Simulation summary

N(CH3)4⁺-assisted Si–N cleavage by aqueous OH⁻ in the Si(CH3)(OH)2-NHSiH3 model of SiCN (associative reaction path, 1 M etchant as a preformed complex, 3 added explicit waters) was studied in ωB97M-V/SMD//B3LYP-D4 (remark: this method missed its lab check; the change with temperature is unreliable; ωB97M-V's Si-N barriers are far below those from measured etch rates), where its Gibbs energy barrier at 80 °C (largest rise from the reactants or any minimum reached first) equals 74.2 kJ/mol and its log10 of the Eyring rate per bond in s⁻¹ (80 °C, 1 mol/L of preassociated etchant) equals 1.9. Sn–N bond scission by H3PO4(aq) in the SnF3-NHSn(OH)3 cluster model of an oxidized Sn nitride surface (with 3 extra explicit water molecules and 1 M etchant, route where the new group first attaches to the metal) was studied in ωB97M-V/SMD//B3LYP-D4 (remark: this method missed its lab check; the change with temperature is unreliable; the metal has fewer neighbors than in many solids, so may react far more easily than its film; the metal may hold too few waters; ωB97M-V's barriers on metals are below measured ones; forms with a further bridge, which can be much lower, were left out), where its Gibbs energy barrier at 80 °C (largest rise from the reactants or any minimum reached first) equals 88.4 kJ/mol, its log10 of the Eyring rate per bond in s⁻¹ (80 °C, 1 mol/L of etchant) equals -0.2, its Gibbs energy barrier at 160 °C (largest rise from the reactants or any minimum reached first) equals 89.8 kJ/mol and its log10 of the Eyring rate per bond in s⁻¹ (160 °C, 1 mol/L of etchant) equals 2.1. aqueous Ti-O scission with HCl as the etching species (Ti(OH)F2-OTi(OH)3 cluster for TiO2) (via initial addition of the incoming ligand to the metal, 1 M etchant as a preformed complex, 3 added explicit waters) was studied in ωB97M-V/SMD//B3LYP-D4 (remark: this method missed its lab check; the change with temperature is unreliable; the vibrations don't confirm a saddle; the metal has fewer neighbors than in many solids, so may react far more easily than its film; the metal may hold too few waters; ωB97M-V's barriers on metals are below measured ones; forms with a further bridge, which can be much lower, were left out), where its Gibbs energy barrier at 80 °C (largest rise from the reactants or any minimum reached first, even off the path) equals 48.3 kJ/mol and its log10 of the Eyring rate per bond in s⁻¹ (80 °C, 1 mol/L of preassociated etchant) equals 5.7. the aqueous reaction Si(NH2)3-NH2 + OH⁻ (Si–N scission, SiN_x cluster model) (with 4 extra explicit water molecules and 1 M etchant, via an associative route) was studied in ωB97M-V/SMD//B3LYP-D4 (remark: this method missed its lab check; the change with temperature is unreliable; ωB97M-V's Si-N barriers are far below those from measured etch rates), where its Gibbs energy barrier at 80 °C (largest rise from the reactants or any minimum reached first) equals 71.4 kJ/mol and its log10 of the Eyring rate per bond in s⁻¹ (80 °C, 1 mol/L of etchant) equals 2.3. Within ωB97M-V/SMD//B3LYP-D4, the aqueous-phase scission of the Si-O linkage by F⁻ in the Si(CH3)(OH)2-OSiH3 cluster representing a low-κ organosilicate dielectric (no added explicit waters, c(etchant) = 1 mol dm⁻³, via an associative pathway) (remark: this method missed its lab check; the change with temperature is unreliable; with so few waters the barrier may be far off) is found to have a Gibbs energy barrier at 80 °C (largest rise from the reactants or any minimum reached first) of 34.6 kJ/mol and a log10 of the Eyring rate per bond in s⁻¹ (80 °C, 1 mol/L of etchant) of 7.7. breaking of the Ge–O bond of cluster Ge(GeH3)(OH)2–OGeH3 (model of the native oxide on germanium) by H3PO4 in water (with 3 extra explicit water molecules and 1 M etchant, via an associative route) was studied in ωB97M-V/SMD//B3LYP-D4 (remark: this method missed its lab check; the change with temperature is unreliable), where its Gibbs energy barrier at 80 °C (largest rise from the reactants or any minimum reached first) equals 60.4 kJ/mol, its log10 of the Eyring rate per bond in s⁻¹ (80 °C, 1 mol/L of etchant) equals 3.9, its Gibbs energy barrier at 160 °C (largest rise from the reactants or any minimum reached first) equals 78.9 kJ/mol and its log10 of the Eyring rate per bond in s⁻¹ (160 °C, 1 mol/L of etchant) equals 3.4.